DFT results

Task: estimate the PBE result for a two-dimensional structure of GaS (in-plane uniaxial ε = +1.6%, ⊥ shortest lattice translation).
Answer: energy relative to the unstrained cell 1.537 meV/atom and uniaxial stress, positive in tension 1.214 N/m

Task: estimate the PBEsol result for BaO6SrTi2 [Imm2] (-1.2% strain applied along the [100] axis).
Answer: energy relative to the unstrained cell 1.482 meV/atom and uniaxial stress, positive in tension -3.103 GPa

Task: estimate the MACE-MPA-0 (machine-learned potential) result for a two-dimensional structure of Br2ClNi2P (ΔL/L0 = +3% along the in-plane direction orthogonal to a shortest lattice vector, other dimensions clamped).
Answer: energy relative to the unstrained cell 1.999 meV/atom and uniaxial stress, positive in tension 0.752 N/m

Task: estimate the revPBE+D3(BJ) result for Ag2BrCl [R-3m] (-1.5% isotropic strain within the (0001) plane).
Answer: energy relative to the unstrained cell 0.691 meV/atom and mean in-plane stress, positive in tension -0.358 GPa